{"compound": "ordered Cd0.6Hg0.4S0.8Se0.2", "space_group": "I-4m2", "method": "Stillinger-Weber (force field)", "mean atomic volume [Å^3/atom]": 25.5}
{"compound": "InGaS2Se", "space_group": "Cm", "method": "PBEsol", "elastic-constant Debye temperature TD [K]": 212.9}
{"compound": "B5PAs3Sb", "space_group": "R3m", "system": "+1% biaxial strain in the (10-10) plane", "method": "HSE06", "calculated band gap [eV]": 0.96}
{"compound": "CaNi4Sb2", "space_group": "R-3m", "method": "HSE06", "E_form [eV per atom]": -0.39}
{"compound": "Cu4Ge", "space_group": "P4/nbm", "method": "HSE06", "calculated band gap [eV]": 0.00}
{"compound": "Zr8NiPdGa2", "space_group": "P422", "method": "MACE-MPA-0 (machine-learned potential)", "minimum optical phonon frequency ω_min at the Γ point (imaginary modes negative) [cm-1]": 78.33}
{"compound": "ScGeBiTe4", "system": "two-dimensional (2D) nanosheet, +3% biaxial strain in its plane", "method": "WC", "remark": "doubtful", "electron affinity χ [eV]": 5.11}
{"compound": "Pb4Sn2S3Se3", "space_group": "Cm", "method": "PBEsol", "B0 [GPa]": 50}